Computed values

Task: estimate the r2SCAN+rVV10 result for NaSnTeI (Pmm2).
Answer: formation enthalpy -0.86 eV atom⁻¹

Q: What does DFT (r2SCAN) give for Y2Ag2Au (I4/mmm)?
A: The formation enthalpy is -0.54 eV atom⁻¹.